First-principles data

WC predicts that orthorhombic Sn2Si (Imma, #74) (uniaxial [010] strain of +1%) has an average DOS within approximately ±0.2 eV of the Fermi level of 0.100 states/eV per atom.
DFT (PBEsol) gives tetragonal DyCeFe2Si2 (P4mm, #99) (biaxial ε_∥ = -1%, (001) plane) an average DOS within approximately ±0.2 eV of the Fermi level of 1.770 states/eV per atom, a spin polarisation near the Fermi level of -58.62 %, a max. atomic spin moment m_s of 4.703 μ_B, an energy difference ΔE with respect to the unstrained lattice of 2.870 meV atom⁻¹ and an average in-plane stress (σ_xx + σ_yy)/2 (tensile > 0) of -2.475 GPa.
DFT (PBE) predicts that Sr2TiRuO6 (I4/m) has a ρ_calc of 5.673 g cm⁻³, an average distance from each atom to its closest neighbor of 2.111 Å, a cell parameter a of 5.573 Å, a cell length c of 7.921 Å and an average distance from the Ti site to its 6 nearest neighbors of 1.968 Å.
PBE+D3(BJ) predicts that trigonal W3NbSe6Te2 (P3m1, #156) has an average DOS within approximately ±0.4 eV of the Fermi level of 0.215 states/eV per atom.
PET-OMat-S (machine-learned potential) predicts that NiCu2Al (Cmmm) has a volume of 12.1 Å^3/atom.
MACE-MPA-0 (machine-learned potential) gives hexagonal BaPt5 (P6/mmm, #191) (biaxial ε_∥ = -1%, (0001) plane) an energy difference ΔE with respect to the unstrained lattice of 2.767 meV atom⁻¹ and an average in-plane stress (σ_xx + σ_yy)/2 (tensile > 0) of -2.272 GPa.
MEAM (force field) predicts that orthorhombic Mn2FeCo3Ni6 (Pmm2, #25) (biaxial ε_∥ = +0.8%, (001) plane) has an energy difference ΔE with respect to the unstrained lattice of 1.071 meV atom⁻¹ and an average in-plane stress (σ_xx + σ_yy)/2 (tensile > 0) of 1.886 GPa.
GLLB-SC gives cubic Al3InP4 (P-43m, #215) (biaxial ε_∥ = -0.5%, (001) plane) a directional harmonic mean hole mass ⟨1/m_h*⟩⁻¹ of 0.393 mₑ.